Simulation summary

compound  system  method  remark  result
CH3OH(ads) → CH2OH(ads) + H(ads) on Mo(110) at a CH2CHCHCH2 precoverage of 1.8 nm⁻²  simulation cell of 1.12 nm² in the surface plane  RPBE//rev-vdW-DF2  not checked against measurements; the layer has a lower arrangement that the search missed  ΔE_rxn (species adsorbed separately) -0.40 eV
RhCl(CO)* → Rh(CO)* + Cl* on Rh(100)  -  optB88-vdW//rev-vdW-DF2  this method puts whole depositions too far uphill  ΔE_rxn (species adsorbed separately) 0.06 eV
elementary step SiH2Cl2* → SiH2Cl* + Cl* on CoSi(100) (Co/Si termination, CH2CHCH2 precoverage 3.4 nm⁻²)  simulation cell of 1.17 nm² in the surface plane  r2SCAN+rVV10//rev-vdW-DF2  not checked against measurements; the layer rearranges into a higher form than its reference, and a lower one may exist; an adsorbed state may be short-lived; it may split as it lands; the slab's lower magnetic state isn't used  ΔE_rxn (species adsorbed separately) -0.56 eV
amorphous Si3N4 functionalized with NH2 (4.3/nm²) and NH (4.3/nm²)  etch step (*N)3SiF + HCl(g) → (*N)2SiClF + *NH (HCl breaking the Si-N back bond), reacting Si: initial d(Si-F) = 1.61 Å, d(Si-N) = 1.74, 1.74, 1.75 Å, 1.74 Å bond broken, 1.16 nm² supercell  HSE06-D3(BJ)//r2SCAN+rVV10 with a ωB97M-V cluster correction  not checked against measurements; its edge-sharing tetrahedra may be unusually reactive; one patch of a glass that a learned potential made; one site of one small amorphous model; the surface is metastable, as it has a lower form  product energy relative to the separated reactants -0.49 eV
reaction Hf(N(CH3)2)4(NH3)* → Hf(HN(CH3)2)(N(CH3)2)3(NH2)* on Hf/N-terminated HfN(100)  -  r2SCAN+rVV10//rev-vdW-DF2  this method puts whole depositions too far uphill  ΔE_rxn (species adsorbed separately) -1.12 eV
the reaction SiF3N(CH3)2* → SiF2N(CH3)2* + F* on Si/Ti-terminated C54-TiSi2(131) (axes a < b < c)  -  optB88-vdW//rev-vdW-DF2  not checked against measurements  ΔE_rxn (species adsorbed separately) -1.44 eV
CoCl2* ⟶ CoCl* + Cl* on a 9.0 nm⁻² Cl-precovered, Si-terminated CoSi2(111) surface  simulation cell of 1.12 nm² in the surface plane  RPBE//rev-vdW-DF2  this method puts whole depositions too far uphill; the surface itself rearranges; the layer rearranges into a higher form than its reference, and a lower one may exist; an adsorbed state may be short-lived; may include a further rebuilding of the surface  ΔE_rxn (species adsorbed separately) 0.03 eV
SiHF2* → SiF2* + H* on Si-terminated HfSi(210) (b < c < a)  -  r2SCAN+rVV10//rev-vdW-DF2  not checked against measurements  ΔE_rxn (species adsorbed separately) 0.11 eV
CH3CC* dissociating to CH2CC* + H* on Al/Cu-terminated θ-CuAl2(101)  -  r2SCAN+rVV10//rev-vdW-DF2  not checked against measurements  ΔE_rxn (species adsorbed separately) 0.13 eV
SiH4* → SiH3* + H* over Si-terminated tetragonal WSi2(112) in the presence of 4.0 N(CH3)2 per nm²  simulation cell of 1.24 nm² in the surface plane  optB88-vdW//rev-vdW-DF2  not checked against measurements  ΔE_rxn (species adsorbed separately) -0.64 eV
hydroxylated α-Al2O3(0001), with 15.3 bridging OH per nm²  reaction O-H* + O-TaCl4* → (O)2TaCl3* + HCl (later ligand exchange; following O-H* + TaCl5 → O-TaCl4* + HCl; the grafted Ta is bonded to one O and two OH of the surface), 1.37 nm² cell  RPBE//r2SCAN+rVV10  not checked against measurements  reaction energy to the separated products 0.00 eV; reaction energy including product desorption, at the best site found -0.18 eV; ΔEr to the adsorbed product state, prior to desorption 0.04 eV; E_des of the gaseous product -0.04 eV
otherwise bare Si(001)-2×1 with a single-atomic-layer Ge termination  reaction B(C2H5)2* → BC2H5* + H* + C2H4(g) (β-hydride elimination; the group's β H atom goes to a surface Ge atom that is three or more bonds from its site) at the two atoms of one dimer (Ge-B(C2H5)2 and Ge-H), 2.36 nm² slab cell  HSE06-D3(BJ)//r2SCAN+rVV10  not checked against measurements  reaction energy to the separated products 2.64 eV